{"compound": "bare Ru(0001)", "system": "gain peak (mostly the bend of CH bonded to two C and N) in the infrared difference spectrum (after less before, reacting groups only, field normal to the surface, 20 cm-1 line width) of the step SiH3(NiPr2) → SiH3* + NiPr2*, 1.0 nm² cell", "method": "r2SCAN+rVV10", "remark": "such values missed their lab check in r2SCAN+rVV10; the product may have lower forms", "vibrational frequency in the harmonic approximation [1/cm]": 1338}